First-principles data

With DFT-r2SCAN, we obtain for the recoil ejection of MoF from the surface of monolayer MoS2 containing F_S substitutional defects at 8.6 nm⁻² (MoF with its bridging ligands kicked collectively along the outward normal, 3 Mo–S + 2 Mo–F + 2 F–Mo bonds to the surface, Mo depth 1.90 Å below the top atom, cell area 1.40 nm², 0 K) a mean length of its Mo-S bonds to the surface (before the kick) of 2.40 Å, a mean length of its Mo-F bonds to the surface (before the kick) of 2.23 Å, a mean length of its F-Mo bonds to the surface (before the kick) of 2.23 Å, a Mo-F bond length within the group (before the kick) of 2.18 Å, a total Bader charge of the group (before the kick) of 0.65 e and a Bader charge of the kicked Mo (before the kick) of 1.32 e.